With transition-state theory on r2SCAN+rVV10, we obtain for the reaction [CH3O3S]* + HfCl4 → Cl* + [CH3O3S]HfCl3 at a full inhibitor layer of methanesulfonic acid (bound by MeSO3H + OH* → CH3SO3* + H2O; 3.4 per nm²) on amorphous SiO2 with 4.1 OH per nm² (1.45 nm² cell, gas at 10 Pa) (remark: not checked against measurements; one patch of a glass that a learned potential made; the slab has a lower form; with estimated vibrations) a lg(r_net / s⁻¹) per site, competing pathways excluded, T = 150 °C of -3.4, a lg(r_net / s⁻¹) per site, competing pathways excluded, T = 250 °C of -2.4 and a lg(r_net / s⁻¹) per site, competing pathways excluded, T = 350 °C of -2.3.